formula & case & functional & remark & Ta 4f XPS chemical shift vs. Ta on the Zr site (q = +1) [eV] \\
\hline
m-ZrO$_2$ & (Ca$_\text{Zr}$ + Ta$_\text{Zr}$) complex, charge -1, atom: Ta with 7 O at 1.86 to 2.26 Å, part of the defect & HSE06 ΔSCF on r2SCAN geometries & such values missed their lab check, which had only other elements; the frozen core may make Ta's shifts 10 to 20% too large & -0.49 \\